compound, space group, functional, formation energy [eV per atom]
CsAgSnBr4, P21/m, r²SCAN+rVV10, -1.06